{"compound": "Nb2FeCo", "space_group": "P2", "method": "r2SCAN", "remark": "the magnetic order is undecided", "maximum on-site magnetic moment [Bohr magnetons]": 3.08, "μ_0M_s [T]": 0.92, "absolute spin polarisation at the Fermi level [%]": 2, "energy change from FM to the most stable non-FM ordering [meV per magnetic atom]": 0.0}
{"compound": "magnesium indium telluride", "space_group": "I-42m, tetragonal", "method": "r2SCAN+rVV10", "atomic volume [Å3/atom]": 35.1}
{"compound": "magnesium aluminium oxide", "space_group": "I-42d, tetragonal", "method": "r2SCAN", "shear modulus [GPa]": 58, "modulus of elasticity in tension [GPa]": 152, "experiment": "MgAl2O4 (Fd-3m): shear modulus 108 GPa; MgAl2O4 (spinel, Fd-3m): Young's modulus 238 GPa (ceramic, 298 K)"}
{"compound": "NaRa4B3N6", "space_group": "Im-3m, cubic", "system": "(1 0 0) surface", "method": "r2SCAN", "remark": "may be polar", "surface energy per unit area [J/m²]": 1.06}